Computed values

crystal, symmetry, theory, remark, energy above competing phases [meV/atom]
Cu15RhB16Se16S16, P1, r2SCANh, -, 47
Ba1 La3 Sb2, "P4/nmm, no. 129", r2SCAN+rVV10, with spin-orbit coupling, 31
tin(II) tungstate, "P21/c, no. 14", r²SCAN, with spin-orbit coupling, 31
Al2 Be1 C36 Si34, "Cm, no. 8", r²SCAN, -, 29
As1 Bi1 Ti2, "P63/mmc, no. 194", r²SCAN, with spin-orbit coupling, 32
Li2ZnMo2O8, R3, r²SCAN, -, 39
Al4 C1 Rb1 Sc1 Se5 Te1, "Cm, no. 8", r2SCAN+rVV10, -, 33
Cs2RbYH5F, I4mm, r²SCAN, -, 48